Task: estimate the rev-vdW-DF2//r²SCAN+rVV10 result for the ligand transfer F* + SiHCl(CH3)2 → H* + SiFCl(CH3)2, which hands H to a top Hf atom (originally bonded to 5 F and 3 O) on fluorinated m-HfO2(-111) with 18.3 F/nm² (cell area 1.31 nm²) (remark: r2SCAN+rVV10 missed its lab check on barriers; the starting site has a lower form; the surface is metastable, as it has a lower form).
Answer: activation barrier relative to the adsorbed state 1.09 eV, apparent activation barrier relative to the separated reactants 0.60 eV and E_TS − E_products(ads) 0.23 eV

Task: estimate the DFT (PBEsol) result for the band of the Hf-O stretch of O bonded to C and Hf (mixed with the Hf-C stretch of CH3 bonded to Hf; one mode per cell) at the reacting site after the step O-H* + Hf(MeCp)2Me(OMe) → O-Hf(MeCp)Me(OMe)* + MeCpH on OH-terminated α-cristobalite SiO2(101) with 4.9 single Si-OH groups per nm² (simulation cell of 1.6 nm²) (remark: such values missed their lab check in r2SCAN+rVV10; the product may have lower forms).
Answer: harmonic frequency 460 1/cm

Q: What does RPBE give for an ordered alloy formed by replacing 1 out of every 8 Al atoms with C in AlN (space group P6_3mc) (wurtzite, neutral Al7CN8 cell (Cm), shear on the (10-10) plane in the [-12-10] direction, other stresses relaxed) (remark: not checked against measurements; the cell distorts with no load, and only one orientation of that was followed; earlier instabilities weren't tested)?
A: The ideal shear strength (first maximum of the true stress) is 12.7 GPa, the engineering shear strain γ at the ideal shear strength is 18.8 % and the relative change in ideal shear strength τ_max vs. the pure host is -29.6 %.

Q: What does DFT (r2SCAN) give for VSi2 (space group P6222) (C40 structure, in tension along [10-10], other stresses relaxed)?
A: The [-12-10] lateral strain at a longitudinal tensile strain of 1% is -0.1 %, the [-12-10] lateral strain at a longitudinal tensile strain of 2.5% is -0.3 %, the [-12-10] lateral strain at a longitudinal tensile strain of 5% is -0.6 %, the [-12-10] lateral strain at a longitudinal tensile strain of 7.5% is -0.9 %, the [-12-10] lateral strain at a longitudinal tensile strain of 10% is -1.3 % and the [-12-10] lateral strain at a longitudinal tensile strain of 12.5% is -1.5 %.

Q: What does RPBE on r²SCAN geometries give for migration of the silver interstitial in ZrB2 (space group P6/mmm) (remark: not checked against measurements)?
A: The energy of the true interstitial relative to the lowest-energy configuration, in which it occupies a host site is 3.66 eV.

Task: estimate the rev-vdW-DF2//r²SCAN+rVV10 result for the removal of one surface atom as AlCl3(g) on initially bare α-Al2O3(1-102), after replacing 1.6 O per nm² by 2 Cl each (1.22 nm² cell) (remark: not checked against measurements; a rebuilt layer, which a real surface needn't reach; an upper bound).
Answer: removal energy at the easiest site found, with any ligands taken from the surface 4.04 eV

Task: estimate the DFT (r2SCAN) result for Be-doped 3C-SiC (F-43m, 7.6×10²⁰ cm⁻³, 1.56% of Si sites substituted) (periodically repeated neutral impurity with 3m point symmetry, at the pure host's r2SCAN lattice constants) (remark: not checked against measurements; another form is close in energy, and other methods may prefer it).
Answer: spin-orbit correction to the Fermi level's depth below the valence band maximum of the undoped host with rigid bands at the same hole density 0.005 eV

Task: estimate the PBE0-D3(BJ)//ωB97X-D3(BJ) result for an intermediate of the gas-phase ligand exchange Ir(CH2CHCHCH2)Cp + AlCl3 → Ir(CH2CHCHCH2)Cl + AlCpCl2 (singlet, with both the old and the new bonds) (remark: not checked against measurements).
Answer: ΔH_298 with respect to the isolated reactants -6.8 kJ mol⁻¹

Task: estimate the LAK on r²SCAN geometries result for a Ga atom (bonded to 4 O; 3.57 Å from the defect) at an O vacancy (charge +2; the missing O was bonded to 2 Ga and 1 Zn; nearest metals Zn at 2.6 Å, Zn at 3.0 Å, Ga at 3.1 Å, Ga at 3.2 Å and Ga at 3.6 Å) in a-Ga-Zn-O (cation ratio Ga:Zn = 2:1) (remark: such values missed their lab check; a learned potential made the glass).
Answer: ⁷¹Ga quadrupole coupling C_Q (eQV_zz/h) -7.7 MHz

Task: estimate the RPBE ΔSCF on r²SCAN+rVV10 geometries result for an O atom (in C11H10Co2O5; bonded to C, and to 3 Mo of the surface) of the adsorbed product of the step CCTBA → CO* + C11H10Co2O5* (CCTBA dissociates at its Co-C bond) on bare Mo(110) surface (adsorbed at a surface density of 0.89 × 10¹⁴ per cm²) (remark: not checked against measurements; the product may have lower forms).
Answer: ΔE_B(O 1s) + Φ(adsorbate-free surface), relative to gaseous Co2(CO)6(HC≡CtBu), O bonded to C -2.97 eV

Task: estimate the r²SCAN + T-matrix and Boltzmann transport result for the Br_C defect in 3C-SiC (1×10²⁰ cm⁻³ of defects in the +1 charge state, neglecting phonon-carrier scattering) (remark: this method missed its lab check on dopants that give free carriers; the defect's scattering is probably a little low; may not be converged in the phonon mesh).
Answer: κ_L (300 K, defect IFC perturbation only) 261 W/(m·K)

Task: estimate the r²SCAN+rVV10 result for the etch step CH2F2(g) → CH2F (on 1 O and 1 Y) + F (on 3 Y) (CH2F2 breaking its C-F bond) on clean bixbyite Y2O3(111) surface (in-plane cell area of 1.94 nm²) (remark: charges from the smooth valence density).
Answer: Σq_Bader (gas-derived atoms, TS) -0.20 e and summed Bader partial charge of the atoms supplied by the gas (after reaction, before product desorption) -0.32 e